Crystal & Space group & System & Theory & Remark & Result \\
\hline
orthorhombic B₃Sb₂P & Cmc2₁ & - & r2SCAN meta-GGA & - & density 5.439 g/cm³; mean distance to the nearest neighbour 2.061 Å; lattice constant a 10.57 Å; lattice constant b 6.096 Å; lattice constant c 5.815 Å; mean distance from P to its 4 nearest neighbours 1.978 Å \\
tetragonal NbSn₂ & I4/mcm & - & r2SCAN meta-GGA & - & resistivity from phonons at 300 K (in the basal plane) 45.20 μΩ cm; resistivity from phonons at 300 K (along c) 31.76 μΩ cm; electron-phonon coupling constant λ 0.991; electrons' mean free path at 300 K 4.275 nm \\
tetragonal Pt₂ZnAl & P4/mmm & - & DFT (PBEsol) & - & volume 14.1 Å³/atom \\
tetragonal Ta₈In & I4/mmm & - & r2SCAN meta-GGA & - & volume 18.4 Å³/atom \\
tetragonal CuZrGe & I4/mmm & - & PET-OMat-S (machine-learned potential) & - & volume 16.6 Å³/atom \\
Al2NP & Pmn21 & +1.5% biaxial strain in the (001) plane & GW (G0W0@r²SCAN) & - & theoretical smallest direct gap 1.477 eV \\
monoclinic Li₂Tl₂STe₃ & C2 & (001) plane strained biaxially by -0.5% & HSE06 hybrid DFT & - & lattice constant a 13.79 Å; lattice constant b 6.357 Å; lattice constant c 6.263 Å; density 5.611 g/cm³; mean distance to the nearest neighbour 2.588 Å; shortest distance from Tl to its first shell of neighbours 2.589 Å \\
cubic FeIrRhGe & F-43m & - & r2SCAN meta-GGA & doubtful & formation energy -0.22 eV/atom \\